Simulation summary

Task: estimate the r2SCAN+rVV10 result for a free-standing HfO₂ slab (parent phase: monoclinic P21/c, orientation: (011), cation layers: 8) (+1.5% equibiaxial strain, adsorbate-free) (remark: not checked against measurements; the k-mesh can miss a band edge).
Answer: average ionization potential of the two surfaces 6.29 eV, χ (mean of both faces) 1.88 eV and computed band gap Eg (counting any surface states) 4.4 eV